DFT results

Task: estimate the HSE06 result for IrF3 (R-3c).
Answer: calculated least direct gap 3.45 eV

Task: estimate the HSE06 result for hexagonal BeGeO3 (P6_3cm).
Answer: calculated least direct gap 5.22 eV and calculated band gap with spin-orbit coupling 5.16 eV

Q: What does HSE06+D3 give for trigonal GaPHCl (P-3m1)?
A: The calculated least direct gap is 2.83 eV, the calculated band gap with spin-orbit coupling is 2.80 eV, the density is 2.81 g/cm³ and the energy above competing phases is 103 meV/atom.

Task: estimate the r2SCAN result for orthorhombic scandium tin sulfide Sc2SnS4 (Cmcm).
Answer: calculated least direct gap 1.26 eV

Q: What does HSE06 give for tetragonal Ba2TiGe2O8 (P4bm)?
A: The calculated least direct gap is 5.64 eV.

Task: estimate the r2SCAN result for monoclinic CsNaCa6Si2As2 (P2/m).
Answer: calculated least direct gap 1.00 eV

Q: What does HSE06 give for Fr2O (P-3m1)?
A: The calculated least direct gap is 2.27 eV and the calculated band gap with spin-orbit coupling is 1.59 eV.

Task: estimate the PBE0 result for orthorhombic Sr3AcO3N (Immm).
Answer: calculated least direct gap 2.19 eV, density 6.27 g/cm³ and energy above competing phases 35 meV/atom

Q: What does HSE06 give for Rb5Gd2Sc3O10 (Cmcm)?
A: The calculated least direct gap is 5.02 eV and the calculated band gap with spin-orbit coupling is 4.96 eV.

Q: What does HSE06 give for Na2SnGeP2 (Pmc21)?
A: The calculated least direct gap is 1.07 eV.

Q: What does HSE06 give for rhombohedral sodium bismuth niobium oxide Na2BiNbO6 (R3)?
A: The calculated least direct gap is 2.88 eV.

Q: What does HSE06 give for monoclinic calcium magnesium cadmium oxide Ca3MgCdO5 (Cm)?
A: The calculated least direct gap is 4.53 eV.